Calculations on Sc5Tl3 (space group P4/mmm) with AM05 yield an electronic DOS in a window of about ±0.2 eV centered on the Fermi energy of 1.194 states/eV per atom.
Calculations on TiTaSi (space group #189) (cell parameters taken from TaMoSi) with OFR2 yield an electronic DOS in a window of about ±0.2 eV centered on the Fermi energy of 0.794 states/eV per atom.
Calculations on TiScP2 (space group #166) with DFT-LDA yield an electronic DOS in a window of about ±0.2 eV centered on the Fermi energy of 0.495 states/eV per atom and a mean Fermi speed of 4.443 10⁵ m/s.
With GGA-PBEsol, we obtain for FeCe2O4 (space group #139) an electronic DOS in a window of about ±0.2 eV centered on the Fermi energy of 1.414 states/eV per atom, a DOS spin polarization near E_F of 36.78 % and a largest atomic spin magnetic moment of 2.257 μ_B.
With AM05, we obtain for AlCu4 (space group #87) an electronic DOS in a window of about ±0.2 eV centered on the Fermi energy of 0.294 states/eV per atom.
Calculations on Al4Cu2Rh (space group #65) (biaxially strained by -2% in the (001) plane) with DFT-LDA yield an electronic DOS in a window of about ±0.2 eV centered on the Fermi energy of 0.246 states/eV per atom.
Calculations on AlSe2 (space group #164) with PBEsol+D3(BJ) yield an electronic DOS in a window of about ±0.2 eV centered on the Fermi energy of 0.664 states/eV per atom and a mean Fermi speed of 5.305 10⁵ m/s.
With SCAN, we obtain for NiCoP (space group #129) (biaxially strained by -3% in the (100) plane) (remark: doubtful: the average over energy may be far from the value at the Fermi level itself, and can even change the other way) an electronic DOS in a window of about ±0.2 eV centered on the Fermi energy of 0.156 states/eV per atom.